r2SCAN + Landauer transport run on W in fcc Cu (at the Σ3 (111)[1-10] coherent twin STGB), substitutional solute on the Cu site, 3.01 atoms nm⁻² (remark: this method missed its lab check on pure metals' clean boundaries; the solute hardly binds there; the solute's site lies off the boundary plane; may not be converged) finished: segregation-induced change in GB specific resistance = 0.951 fΩ m², AR = 0.976 fΩ m², mean electron reflection probability = 52.1 %, specific Landauer conductance (per unit area) = 0.5341 ×10¹⁵ S/m²
transition-state theory on rev-vdW-DF2//r2SCAN+rVV10 run on Cu2O(100) with 5.6 bridging OH per 100 Å² (model for the native oxide on copper), tetrakis(ethylmethylamido)hafnium adsorbed, 1.43 nm² supercell, gas pressure 10 Pa (remark: not checked against measurements) finished: log10 of the equilibrium fractional coverage of the molecular (non-dissociated) precursor state at 250 °C, ignoring its reactions = -7.6
HSE06 on r2SCAN geometries run on amorphous In-Zn-O with In:Zn = 1:3, O atom (bonded to 2 In and 2 Zn; 3.54 Å from the defect) at an O vacancy holding one H (charge +1; as H on metal; the missing O was bonded to 1 In and 3 Zn; nearest metals Zn at 1.9 Å, Zn at 1.9 Å, Zn at 2.5 Å, In at 2.7 Å and In at 3.3 Å) (remark: such values missed their lab check; a learned potential made the glass; the structure isn't a minimum in HSE06) finished: ¹⁷O quadrupole coupling constant (C_Q) = -1.12 MHz
HSE06 ΔSCF on r2SCAN geometries run on ordered Hf0.5Zr0.5O2 [Pc, #7], Al_Zr–C_O center, polar orthorhombic phase, Hf and Zr in alternate (001) planes, charge +3, on the O site with 2 Zr at 2.04 to 2.16 Å and 1 Hf at 2.13 Å, atom: C with 2 O at 1.29 to 1.31 Å and 1 Al at 1.96 Å, part of the defect (remark: such values missed their lab check) finished: ΔEB(C 1s) relative to C_O (q = -2) = 9.04 eV